{"formula": "Ba4AuHgSb2", "sg": "P4/mmm", "xc": "anisotropic Eliashberg theory in PBEsol", "superconducting temperature by anisotropic Eliashberg theory [K]": 2.4}
{"formula": "intermetallic Pt2HfAl", "sg": "P6_3/mmc, no. 194", "xc": "anisotropic Eliashberg theory in PBEsol", "superconducting temperature by anisotropic Eliashberg theory [K]": 0.0}
{"formula": "NbC", "sg": "R-3m", "xc": "anisotropic Eliashberg theory in PBEsol", "superconducting temperature by anisotropic Eliashberg theory [K]": 20.2, "experiment": "NbC (B1 (NaCl), Fm-3m): superconducting temperature = 11.1 K (maximum reported, may be off-stoichiometric)"}
{"formula": "lithium aluminum silicide (LiAlSi)", "sg": "P4/nmm, no. 129", "xc": "anisotropic Eliashberg theory in PBEsol", "superconducting temperature by anisotropic Eliashberg theory [K]": 0.2}
{"formula": "rhodium palladium lead antimonide (RhPdPbSb)", "sg": "P3m1, no. 156", "xc": "anisotropic Eliashberg theory in PBEsol", "superconducting temperature by anisotropic Eliashberg theory [K]": 1.0}
{"formula": "zirconium beryllium boride (ZrBeB)", "sg": "Immm, no. 71", "xc": "anisotropic Eliashberg theory in PBEsol", "superconducting temperature by anisotropic Eliashberg theory [K]": 0.6}
{"formula": "barium aluminum germanide (BaAl2Ge2)", "sg": "I4/mmm, no. 139", "xc": "anisotropic Eliashberg theory in PBEsol", "superconducting temperature by anisotropic Eliashberg theory [K]": 0.0}
{"formula": "intermetallic LiTiAl6", "sg": "Fm-3m, no. 225", "xc": "anisotropic Eliashberg theory in PBEsol", "superconducting temperature by anisotropic Eliashberg theory [K]": 0.0}
{"formula": "SrRh3As", "sg": "P4mm", "xc": "anisotropic Eliashberg theory in PBEsol", "superconducting temperature by anisotropic Eliashberg theory [K]": 0.8}
{"formula": "intermetallic Ti2Os", "sg": "Cmcm, no. 63", "xc": "anisotropic Eliashberg theory in PBEsol", "superconducting temperature by anisotropic Eliashberg theory [K]": 1.7}
{"formula": "intermetallic CaYPd2", "sg": "Fm-3m, no. 225", "xc": "anisotropic Eliashberg theory in PBEsol", "superconducting temperature by anisotropic Eliashberg theory [K]": 0.0}
{"formula": "La2AcTl", "sg": "P4/mmm", "xc": "anisotropic Eliashberg theory in PBEsol", "superconducting temperature by anisotropic Eliashberg theory [K]": 9.2}
{"formula": "Nb3ReRu2", "sg": "P-3m1", "xc": "anisotropic Eliashberg theory in PBEsol", "superconducting temperature by anisotropic Eliashberg theory [K]": 23.9}
{"formula": "calcium rhodium nitride (CaRhN)", "sg": "P4_2/mmc, no. 131", "xc": "anisotropic Eliashberg theory in PBEsol", "superconducting temperature by anisotropic Eliashberg theory [K]": 4.3}
{"formula": "intermetallic Zr3Nb4Zn", "sg": "P4/mmm, no. 123", "xc": "anisotropic Eliashberg theory in PBEsol", "superconducting temperature by anisotropic Eliashberg theory [K]": 8.4}
{"formula": "thallium selenide (TlSe)", "sg": "Fm-3m, no. 225", "xc": "anisotropic Eliashberg theory in PBEsol", "superconducting temperature by anisotropic Eliashberg theory [K]": 6.2}